DFT results

a short-circuited TiN(111)/Hf₀.₅Zr₀.₅O₂(001)/TiN(111) capacitor with a polar Pca2_1 film and Ti-terminated electrodes (8 cation planes thick, ordered alloy, rock-salt TiN strained to fit the film, abrupt single-domain model, polarization counted from cubic fluorite, with Al in place of the metal of the electrode's first plane at its top interface, at the bottom electrode) was studied in r²SCAN+rVV10 (remark: this method missed its lab check; electrons in the film probably pin an interface's barrier; includes any change in the interface's bonding), where its ΔΦ_B for electrons (P away from electrode − P toward electrode) equals 0.61 eV.